DFT results

Compound, Symmetry, System, Functional, Surface energy [J/m²]
La2O2(O2), C2/m, (001) surface, r2SCAN+rVV10, 0.99
rhombohedral Ni8Zr3Mg, R3m, "(01-12) face, treated as non-magnetic", r2SCAN, 2.12
In31MoTe16Se32, Cm, (11-1) surface, r2SCAN+rVV10, 0.43
tetragonal Bi2ZnSr, I4/mmm, (114) face, r2SCAN+rVV10, 0.67